Simulation summary

r2SCAN predicts that Na2Au2Si in C2/c has a reflectance at 450 nm of 53 %, a reflectance at 550 nm of 52 %, a reflectance at 633 nm of 52 % and a reflectance at 650 nm of 52 %. r2SCAN predicts that La2Cu3Ga2 in C2/m has a reflectance at 450 nm of 50 %, a reflectance at 550 nm of 53 %, a reflectance at 633 nm of 59 % and a reflectance at 650 nm of 60 %. r2SCAN gives Zr4NbAu3 in P4/mmm a reflectance at 450 nm of 42 %, a reflectance at 550 nm of 53 %, a reflectance at 633 nm of 59 % and a reflectance at 650 nm of 60 %. r2SCAN gives MgCu3Si2 in Immm a reflectance at 450 nm of 51 %, a reflectance at 550 nm of 35 %, a reflectance at 633 nm of 49 % and a reflectance at 650 nm of 53 %.